DFT results

the gas-phase dissociation CoCp(CO)(NMe3) → CoCp(CO) + NMe3 by ωB97M-V//ωB97X-D3(BJ) (remark: not checked against measurements; the double hybrid and the other functionals disagree; a ground state's spin is unsure) → BDE at 0 K 0.66 eV
gas-phase dissociation Mg(EtCp)F → MgF + EtCp by ωB97M-V//ωB97X-D3(BJ) (remark: not checked against measurements) → BDE at 0 K 3.49 eV
gas-phase dissociation La(NH2)(NMe2)2 → La(NMe2)2 + NH2 by PBE0-D3(BJ)//ωB97X-D3(BJ) (remark: not checked against measurements) → BDE at 0 K 3.84 eV
the gas-phase dissociation MnCp(CO)2(CNMe) → Mn(CO)2(CNMe) + Cp, CNMe: methyl isocyanide by B2GP-PLYP-D3(BJ)//ωB97X-D3(BJ) (remark: not checked against measurements; the double hybrid and the other functionals disagree; spin-contaminated) → BDE at 0 K 6.48 eV